Computed values

When WNa2Br6 (space group Fm-3m, no. 225) is calculated with SCAN, the density of states within about 0.2 eV of the Fermi energy is 1.024 states/eV per atom.
When InPSTe2 (space group Imm2, no. 44) (pressurized to 0.5 GPa) is calculated with DFT-PBEsol (remark: doubtful: it relaxed to a cell whose proportions differ from the given one's by over 8%), the density of states within about 0.2 eV of the Fermi energy is 0.422 states/eV per atom.
When PdIn2F5 (space group P4/mmm) (+2% biaxial strain in the (001) plane) is calculated with MVS, the density of states within about 0.2 eV of the Fermi energy is 0.107 states/eV per atom.
We ran LAK on PdHfAs (space group P-62m, no. 189) and found that its density of states within about 0.2 eV of the Fermi energy is 0.599 states/eV per atom.
When Ga5IrU (space group P4/mmm, no. 123) (ε_[100] = +1%, uniaxial) is calculated with DFT-r2SCAN, the density of states within about 0.2 eV of the Fermi energy is 0.424 states/eV per atom, the strain energy is 1.173 meV atom⁻¹ and the applied uniaxial stress (σ > 0 for tension) is 2.095 GPa.
When rutile tantalum dioxide (space group P42/mnm, no. 136) (ε_[100] = +1.5%, uniaxial) is calculated with LAK, the density of states within about 0.2 eV of the Fermi energy is 0.341 states/eV per atom.
When Zr4Mg5 (space group I4/mmm, no. 139) is calculated with DFT-HSE06, the density of states within about 0.2 eV of the Fermi energy is 0.458 states/eV per atom, the VRH shear modulus G is 36.85 GPa, the E_VRH is 92.03 GPa, the C11 is 116.7 GPa, the C12 is 9.70 GPa and the C13 is 53.93 GPa.
When NiPt4RuSi4 (space group Amm2, no. 38) (constrained to the RuPt4NiGe4 lattice) is calculated with HSE12s, the density of states within about 0.2 eV of the Fermi energy is 0.314 states/eV per atom.